Calculated properties

Crystal; Symmetry; Method; Result; measured
WMo3Te6S2; Pm; rev-vdW-DF2; "ρ 7.572 g/cm3; average nearest-neighbor distance ⟨dNN⟩ 2.572 Å; lattice parameter a 5.942 Å; b lattice parameter 3.442 Å; lattice parameter c 13.96 Å; interaxial angle β in the conventional cell 90.01 deg"; -
cubic rubidium tetrahydroborate; F-43m; PBE; "ρ 1.914 g/cm3; average nearest-neighbor distance ⟨dNN⟩ 1.523 Å; separation of the closest pair of atoms 1.231 Å"; RbBH4 (fcc, Fm-3m): density 1.919 g/cm³
SiGe3N4O2; P1; r2SCAN; "ρ 4.168 g/cm3; average nearest-neighbor distance ⟨dNN⟩ 1.730 Å; lattice parameter a 5.055 Å; b lattice parameter 5.423 Å; lattice parameter c 5.430 Å; mean Ge–neighbor distance (4 nearest neighbors) 1.812 Å"; -
In3Al3AsP5; Cm; r2SCAN; "ρ 3.883 g/cm3; average nearest-neighbor distance ⟨dNN⟩ 2.416 Å; lattice parameter a 20.96 Å; b lattice parameter 4.033 Å; lattice parameter c 6.629 Å; interaxial angle β in the conventional cell 90.11 deg"; -
Cd2SeS; Cm; PBEsol; "ρ 5.290 g/cm3; average nearest-neighbor distance ⟨dNN⟩ 2.549 Å; lattice parameter a 7.296 Å; b lattice parameter 12.63 Å; lattice parameter c 6.863 Å; interaxial angle β in the conventional cell 90.00 deg"; -
ScBiAlGaO6; R3; PBEsol; "ρ 6.833 g/cm3; average nearest-neighbor distance ⟨dNN⟩ 1.980 Å; lattice parameter a 5.299 Å; lattice parameter c 13.39 Å; mean Al–neighbor distance (6 nearest neighbors) 1.932 Å; mean Ga–neighbor distance (6 nearest neighbors) 2.003 Å"; -
Ti2FeCoO6; R3; PBE; "ρ 4.875 g/cm3; average nearest-neighbor distance ⟨dNN⟩ 1.922 Å; lattice parameter a 5.059 Å; lattice parameter c 14.13 Å; mean Fe–neighbor distance (6 nearest neighbors) 2.097 Å; mean Co–neighbor distance (6 nearest neighbors) 2.111 Å"; -
silicon ditelluride (SiTe2); I-42d; PBE; "ρ 4.458 g/cm3; average nearest-neighbor distance ⟨dNN⟩ 2.545 Å; lattice parameter a 6.501 Å; lattice parameter c 9.986 Å; mean Te–neighbor distance (2 nearest neighbors) 2.545 Å"; SiTe2 (phase not stated): density 4.39 g/cm³
Ti3Co2PdGe3; Amm2; PBEsol; "ρ 7.755 g/cm3; average nearest-neighbor distance ⟨dNN⟩ 2.444 Å; lattice parameter a 3.723 Å; b lattice parameter 10.57 Å; lattice parameter c 6.373 Å; mean Pd–neighbor distance (4 nearest neighbors) 2.487 Å"; -
TaNbC2; P4/mmm; PBE; "ρ 11.00 g/cm3; average nearest-neighbor distance ⟨dNN⟩ 2.240 Å; mean Ta–neighbor distance (6 nearest neighbors) 2.240 Å; mean Nb–neighbor distance (6 nearest neighbors) 2.240 Å"; -
Ti2Nb2CN3; I4/mmm; PBEsol; "ρ 6.914 g/cm3; average nearest-neighbor distance ⟨dNN⟩ 2.140 Å; lattice parameter a 4.312 Å; lattice parameter c 8.670 Å; mean N–neighbor distance (6 nearest neighbors) 2.166 Å; mean C–neighbor distance (6 nearest neighbors) 2.142 Å"; -
Li2Pt3SN8; R-3m; PBE; "ρ 7.926 g/cm3; average nearest-neighbor distance ⟨dNN⟩ 1.916 Å; lattice parameter a 6.174 Å; lattice parameter c 14.15 Å; mean Pt–neighbor distance (6 nearest neighbors) 2.061 Å"; -
SnGeSi2O8; Immm; r2SCAN; "ρ 5.627 g/cm3; average nearest-neighbor distance ⟨dNN⟩ 1.821 Å; lattice parameter a 5.736 Å; b lattice parameter 6.135 Å; lattice parameter c 6.298 Å; mean Ge–neighbor distance (6 nearest neighbors) 1.908 Å"; -
YLu3O6; R3; PBEsol; "ρ 8.651 g/cm3; average nearest-neighbor distance ⟨dNN⟩ 2.178 Å; lattice parameter a 5.647 Å; lattice parameter c 14.80 Å; mean Y–neighbor distance (6 nearest neighbors) 2.278 Å; mean Lu–neighbor distance (6 nearest neighbors) 2.232 Å"; -
Ba2Sr2IrRhO8; Amm2; PBEsol; "ρ 7.275 g/cm3; average nearest-neighbor distance ⟨dNN⟩ 2.148 Å; lattice parameter a 5.561 Å; b lattice parameter 5.561 Å; lattice parameter c 12.88 Å; mean Ir–neighbor distance (6 nearest neighbors) 1.994 Å"; -
AlGa3PAs2Sb; Cm; PBE; "ρ 4.574 g/cm3; average nearest-neighbor distance ⟨dNN⟩ 2.472 Å; lattice parameter a 8.216 Å; b lattice parameter 8.209 Å; lattice parameter c 5.799 Å; interaxial angle β in the conventional cell 90.03 deg"; -